Formula  Symmetry  Functional  net magnetic moment μ [Bohr magnetons per atom]
ZrGeSi2  Cmcm  r²SCAN  0.00
LaCuSi  P63/mmc  r²SCAN  0.00